Computed values

According to PBEsol+DMFT, monoclinic O7 V2 Y2 (C2/m, no. 12) has a maximum PM-phase persistent d-shell moment of 0.827 Bohr magnetons and a maximum short-time (τ = 0) d-shell moment of 1.601 Bohr magnetons.

According to HSE06, the (100) surface of ScRu4Sn3 (I4/mmm) (4.5 Å film) has a work function of 4.57 eV.

At the PBEsol level, cotunnite-type calcium fluoride shows a conduction-band effective mass of 0.54 m_e.

At the PBEsol level, Ag_Mn in cubic Co2 Ge1 Mn1 (Fm-3m, no. 225) (substituted fraction x = 1/8) shows a D(E) averaged from about 0.4 eV below to about 0.4 eV above E_F of 0.535 states/eV per atom, a near-E_F spin polarization of 38.16 %, a cell spin magnetic moment of 34.18 Bohr magnetons and a maximum local spin moment of 2.965 Bohr magnetons.

At the r2SCAN level, hexagonal Hf3 Mg3 Zr1 (P63/m, no. 176) shows a V/N of 22.1 Å3/atom.

At the r2SCAN level, Zr substituting for Hf (site 1 of 3) in Hf6TiN7 (R-3m) (5.56% Zr) shows a D(E) averaged from about 0.4 eV below to about 0.4 eV above E_F of 0.319 states/eV per atom.

According to LDA, orthorhombic Ag7 Au5 (Pmm2, no. 25) has a D(E) averaged from about 0.4 eV below to about 0.4 eV above E_F of 0.268 states/eV per atom.

According to MACE-MPA-0 (machine-learned potential), Cd_Ag (9-fold site) in tetragonal magnesium silver antimonide (MgAgSb) (I-4c2, no. 120) (substituted fraction x = 1/8) (remark: doubtful: a label or description may not fit the structure that was computed) has a substitution energy of 0.34 eV.

According to optB88-vdW, a hexagonal Co1 Ir3(11-20) slab (P-6m2, no. 187) (thickness t = 8.1 Å) has a calculated bandgap of 0.00 eV.

At the PBEsol+D3 level, an orthorhombic Cd2 O1 Se1(100) slab (Pnma, no. 62) (thickness t = 15.0 Å) shows an IP of 5.03 eV.

According to PBEsol, neutral V_La in tetragonal As4 La2 Mg1 Pd3 (P-4m2, no. 115) (40-atom host supercell, chemical potentials taken from the elemental phases) has an E_form of 3.76 eV.

At the PBEsol level, tetragonal Hg2 Mg1 Se4 Zn1 (I-42m, no. 121) (remark: doubtful: the gap is so narrow that the bands may be inverted) shows a conduction-band effective mass of 0.03 m_e.

At the r2SCAN level, a neutral Tl vacancy (6-fold site) in Tl5Te3 (I4/mcm) (32-atom cell) shows an average outward breathing displacement of the defect's nearest neighbours of 0.174 Å and a max. displacement of host atoms of 0.346 Å.

At the SevenNet-l3i5 (machine-learned potential) level, neutral V_Hf (site 1 of 3) in monoclinic Hf5 Te8 (C2/m, no. 12) (26-atom host supercell, Hf-rich regime) shows an E_form of 0.60 eV.

At the PBEsol level, a rhombohedral Al2 Co3 Ga2(0001) slab (R-3m, no. 166) (thickness t = 19.2 Å) shows a work function of 4.85 eV.

According to r²SCAN+SOC, tetragonal Hf1 Si1 Ta1 (P4/mbm, no. 127) has a formation energy from the elements of -0.70 eV atom⁻¹.

According to r2SCAN, neutral V_N in orthorhombic dicobalt nitride (Co2N) (Pbcn, no. 60) (24-atom host supercell, N-rich regime) (remark: doubtful: it includes the strain energy of another functional's geometry) has an E_form of -0.19 eV.

According to PBEsol, a tetragonal Ga1 Ni7 P2(100) slab (I4/mmm, no. 139) (thickness t = 5.4 Å) has a surface energy of 1.97 J m⁻².

According to r²SCAN+SOC, neutral Ag_Mg in tetragonal Ag2 Cu1 Mg1 (I-4m2, no. 119) (36-atom host supercell, chemical potentials taken from the elemental phases) (remark: doubtful: it includes the strain energy of another functional's geometry) has an E_form of 0.61 eV.

At the PBEsol level, Nb4Ru5Ni (C2/m) shows a V/N of 14.8 Å3/atom.

At the MS-B86bl level, a tetragonal Mn1 Ta2(001) slab (I4/mmm, no. 139) (thickness t = 14.5 Å) shows a work function of 4.26 eV.

At the r²SCAN+D3(BJ) level, trigonal Bi1 Br1 Po1 (P3m1, no. 156) shows a lattice parameter a of 4.347 Å, a length of lattice vector c of 6.575 Å, a ρ of 7.683 g/cm^3, a mean nearest-neighbor separation of 3.110 Å and an average spacing between adjacent layers of 6.575 Å.

According to PBEsol, neutral V_Ag (site 2 of 2) in tetragonal Ag2 Ga1 Se4 Sn1 (I-4, no. 82) (40-atom host supercell, chemical potentials taken from the elemental phases) has an E_form of -0.36 eV.

According to v2-sregTM, a hexagonal As1 C2 Hf4 Se1(11-20) slab (P-6m2, no. 187) (thickness t = 5.1 Å) has a work function of 3.85 eV.

According to vdW-DF-cx, a tetragonal Cr1 V5 W4(110) slab (P4/mmm, no. 123) (thickness t = 8.5 Å) has a work function of 4.50 eV.

At the r2SCAN level, tetragonal Al1 Cu2 Zr5 (I4/mmm, no. 139) shows a lattice parameter a of 4.330 Å, a length of lattice vector c of 16.26 Å, a ρ of 6.649 g/cm^3, a mean nearest-neighbor separation of 2.889 Å and a minimum distance between any two atoms of 2.832 Å.

At the r2SCAN level, the (110) surface of Co2PtNiAl2 (P4mm) (3.9 Å film) shows a calculated bandgap of 0.00 eV.

At the SevenNet-l3i5 (machine-learned potential) level, neutral V_Sc (15-fold site) in hexagonal Sc5 Si3 (P63/mcm, no. 193) (32-atom host supercell, Si-rich regime) shows an E_form of 1.61 eV.

At the r2SCAN level, the (11-20) surface of Ti2VC (P63/mmc) (7.3 Å film) shows a work function of 3.30 eV.

According to r2SCAN, the (010) surface of HfZr3S6 (C2/m) (16.0 Å film) has a work function of 4.04 eV.

According to HSE06, a hexagonal Ba1 Cr1 S3(10-10) slab (P63/mmc, no. 194) (thickness t = 22.8 Å) has a D(E) averaged from about 0.2 eV below to about 0.2 eV above E_F of 0.110 states/eV per atom, a near-E_F spin polarization of 73.52 % and a maximum local spin moment of 2.414 Bohr magnetons.

According to PBEsol, a tetragonal Ga1 Mg1 Pd1(100) slab (I4mm, no. 107) (thickness t = 4.9 Å) (remark: doubtful) has a D(E) averaged from about 0.2 eV below to about 0.2 eV above E_F of 0.480 states/eV per atom.